First-principles data

Formula, System, Functional, Remark, Shortest nonbonded distance from adsorbate Ru to surface H [Å], Largest change in Ru-C bond length on adsorption [Å]
Ru(EtCp)2 adsorbed on amorphous SiO2 with 2.1 OSiMe3 and 2.1 OH per nm², molecularly adsorbed at 0.69 per nm², r2SCAN+rVV10, "one small patch, and a learned potential made the glass", 2.58, 0.030